Calculated properties

| compound | symmetry | case | functional | remark | result |
|---|---|---|---|---|---|
| cubic PdIn | Pm-3m | -1% biaxial strain in the (111) plane | HSE06 | without LO-TO splitting | highest optical phonon frequency at Γ 149 cm⁻¹ |
| hexagonal Y3PdAl3Ge2 | P-62m | - | PBEsol | - | elastic stiffness coefficient c33 182.7 GPa; elastic stiffness coefficient c44 91.26 GPa; polycrystalline Poisson's ratio ν (Hill average) 0.238; longitudinal sound speed in the polycrystalline material 5.579 km s⁻¹; shear sound speed (polycrystalline) 3.272 km s⁻¹; Debye temperature from elastic wave velocities 402.3 K |
| tetragonal Mg3ScAg4 | P4/mmm | - | HSE06 | - | formation enthalpy -0.23 eV per atom |
| tetragonal Na5PS | P4/mmm | - | SevenNet-l3i5 (machine-learned potential) | - | elastic stiffness coefficient c44 21.13 GPa; polycrystalline Poisson's ratio ν (Hill average) 0.241; longitudinal sound speed in the polycrystalline material 5.112 km s⁻¹; shear sound speed (polycrystalline) 2.985 km s⁻¹; Debye temperature from elastic wave velocities 350.6 K |